First-principles data

Task: estimate the PBEsol ΔSCF on r2SCAN geometries result for the Al_Zn–V_Zn pair in monoclinic IGZO (#10) (Ga and Zn ordered in rows, charge -1, atom: Al with 5 O at 1.81 to 1.97 Å, part of the defect) (remark: such values missed their lab check, which had only other elements).
Answer: ΔEB(Al 2p) relative to Al_Ga (q = 0) -0.20 eV

Task: estimate the r2SCAN+rVV10 result for the ligand transfer F* + BCl3 → Cl* + BFCl2, which hands Cl to a top Al atom (originally bonded to 3 O and 3 F) on fluorinated α-Al₂O₃(0001) with 15.3×10¹⁴ F/cm² (1.37 nm² surface cell) (remark: this method missed its lab check on barriers; a surface atom is also pulled from its site).
Answer: activation energy from the adsorbed state 2.72 eV, energy of the TS referenced to the separated reactants 2.42 eV, ETS − E_products(ads) 0.63 eV and overall activation energy with desorption included, taken as the largest climb from any state to a later one 2.72 eV

Task: estimate the HSE06 on r2SCAN+rVV10 geometries result for wurtzite GaN with B on 8.33% of the cation sites ((0001) film at +2% biaxial strain, one quasi-random Ga44B4N48 cell, lowest unconstrained path found for polarization reversal in 48 formula units) (remark: not checked against measurements).
Answer: barrier height for polarization switching 98.5 meV per formula unit

Q: What does PBEsol ΔSCF on r2SCAN+rVV10 geometries give for a surface Al atom (bonded to 6 Al, and to Cl of the adsorbate; 0.4 Å above the adsorbate-free surface's top heavy atom) beside intact adsorbed MoO2Cl2 on pristine Al(111) (areal coverage of 0.91 per square nanometer) (remark: its lab check passed, but had no case like this; partly dissociated, with a bond stretched by over 18%; at best metastable, as a reacted form is lower)?
A: The Al 2p3/2 core-level binding energy (CLBE, Fermi-level reference, aligned to one measured peak) is 73.14 eV and the ΔBE(Al 2p3/2) vs. the substrate peak is 0.50 eV.

Task: estimate the transition-state theory on ωB97M(2)//PBE0-D3(BJ) result for the gas-phase reaction BH2Me → BH + CH4 (remark: not checked against measurements).
Answer: common logarithm of the unimolecular rate coefficient in the high-pressure limit (s⁻¹), 200 °C -31.3, common logarithm of the unimolecular rate coefficient in the high-pressure limit (s⁻¹), 300 °C -23.5 and common logarithm of the unimolecular rate coefficient in the high-pressure limit (s⁻¹), 400 °C -18.0

Q: What does B2GP-PLYP-D3(BJ)//ωB97X-D3(BJ) give for the gas-phase dissociation InHMe2 → InHMe + CH3 (remark: not checked against measurements)?
A: The bond dissociation energy (BDE) at 0 K is 2.67 eV.

Q: What does RPBE//r2SCAN+rVV10 give for the reaction HfCp(OMe)3 → C8H13HfO3* + H* (by C-H scission; HfCp(OMe)3 = (cyclopentadienyl)trimethoxohafnium) on bare Ru(0001) surface (1.01 nm² supercell) (remark: not checked against measurements)?
A: The reaction energy from the separated reactants to the adsorbed products is 0.83 eV.

Task: estimate the r2SCAN+rVV10 result for the reaction Ru(PhEt)(Et-chd) → Ru(PhEt)* + Et-chd (Ru(PhEt)(Et-chd) = (1-ethyl-1,4-cyclohexadiene)(ethylbenzene)ruthenium) at a full inhibitor layer of acetic acid (bound by AcOH + NH2* → C2H3O2* + NH3; 4.3 per nm²), less one molecule per cell, on a-Si₃N₄ slab terminated by NH₂ (4.3 nm⁻²) and NH (4.3 nm⁻²) (1.16 nm² supercell) (remark: not checked against measurements; crowded by its periodic images; from a constrained structure, not a true saddle; its edge-sharing tetrahedra may be unusually reactive; one patch of a glass that a learned potential made; the slab has a lower form).
Answer: activation barrier from the adsorbed state 1.95 eV

Task: estimate the rev-vdW-DF2 result for *CH₃O → *CH₃ + *O over Mo(111).
Answer: dTS(C-O), breaking bond 1.93 Å, ν‡ (magnitude of the imaginary frequency, fixed slab) 637 cm⁻¹, net Bader charge of the adsorbate at the transition state -0.95 e and ZPE correction to Ea,fwd -0.14 eV

Task: estimate the r2SCAN meta-GGA result for Fe_Si in 4H-silicon carbide (#186) (charge-state-specific ground-state geometry) (remark: not checked against measurements).
Answer: lowest principal value of the force dipole tensor at defect charge q = -1, Fermi level at the top of the valence band (positive when it dilates the crystal) 4.7 eV, intermediate principal double-force moment of the defect (elastic dipole, positive = expansive), charge -1, Fermi level at the top of the valence band 4.7 eV and largest principal value of the elastic dipole tensor in charge state -1 with the Fermi level at the VBM (positive for lattice expansion) 8.9 eV

Task: estimate the HSE06 hybrid DFT result for Oᵢ in cubic indium oxide (net magnetization 1 μB (q = -1), 0 μB (q = -2)) (remark: one charge is never the lowest (negative U); such barriers missed their lab check, and real ones can be far lower).
Answer: Eb,n (classical, CC diagram, q = -1 before capture) 0.12 eV and Marcus activation energy for electron capture by the defect in charge state -1 0.10 eV

Task: estimate the DFT-LDA result for wurtzite GaN with 25% Be and 25% Sn on the cation sublattice (stress-free, Ga₂₄Be₁₂Sn₁₂N₄₈ SQS supercell, one configuration) (remark: the same calculation in r2SCAN+rVV10 missed its lab check).
Answer: ε∞ perpendicular to c 6.40 and ion-clamped dielectric constant parallel to c 6.56